First-principles data

With DFT (r2SCAN), we obtain for Ba₂WS₅ in P2₁/c a volume of 31.5 Å³ per atom. Calculations on BiNiO₂F in Cm with HSE06+D3 yield a volume of 12.8 Å³ per atom. Calculations on Rb₃SeS₂ in Pbam with r²SCAN+rVV10 yield a volume of 29.8 Å³ per atom. With r²SCAN+rVV10, we obtain for CuCoCr₂Te₆ in Imma a volume of 24.5 Å³ per atom. Calculations on CoGaTaS₅ in P3̄m1 with r²SCAN+rVV10 yield a volume of 18.1 Å³ per atom. With DFT (r2SCAN), we obtain for MoNi₂Cu in Pmmm a volume of 12.0 Å³ per atom. Calculations on ZnBeO₂ in P4₂/mmc with r²SCAN+rVV10 yield a volume of 10.5 Å³ per atom. Calculations on CuTi₂SbO₆ in P2₁/c with r²SCAN+rVV10 yield a volume of 11.2 Å³ per atom. With r²SCAN+rVV10, we obtain for ScAlNb2Te6 in P3m1 a volume of 28.1 Å³ per atom. With DFT (r2SCAN), we obtain for Ta₄Si in C2/m a volume of 17.2 Å³ per atom. Calculations on Y₂IrSe₅ in C2 with r²SCAN+rVV10 yield a volume of 22.2 Å³ per atom. Calculations on W₃Se₆S₄ in C2 with r²SCAN+rVV10 yield a volume of 23.2 Å³ per atom. With DFT (r2SCAN), we obtain for HoPdAs in Pnma a volume of 18.9 Å³ per atom. With DFT (r2SCAN), we obtain for BaW₄O₁₂ in Im3̄m a volume of 13.6 Å³ per atom. Calculations on Ti₆GaGe in Fm3̄m with DFT (r2SCAN) yield a volume of 16.1 Å³ per atom. With r²SCAN+rVV10, we obtain for Sr₂MgPbO in P4/mmm a volume of 24.0 Å³ per atom. Calculations on Ti₂AsF in Pc with r²SCAN+rVV10 yield a volume of 15.2 Å³ per atom. With hybrid DFT (HSE06), we obtain for BaLaMnF₇ in P2₁/c a volume of 14.9 Å³ per atom. Calculations on Cu₃Mg₄Fe₃Sb₂O₁₅ in P6̄2m with r²SCAN+U yield a volume of 11.6 Å³ per atom. With DFT (r2SCAN), we obtain for YCo₂Al₂B in P4/mmm a volume of 14.1 Å³ per atom. Calculations on Fe3AlC in R-3m with DFT (r2SCAN) yield a volume of 11.1 Å³ per atom. Calculations on Ba₅PbNb₂S₁₀ in Fmm2 with DFT (r2SCAN) yield a volume of 27.7 Å³ per atom. With DFT (r2SCAN), we obtain for Zr₂B₂N in R3̄m a volume of 11.0 Å³ per atom. Calculations on ordered ZnTe₀.₇₅Se₀.₂₅ in P4̄3m with DFT (r2SCAN) yield a volume of 27.1 Å³ per atom.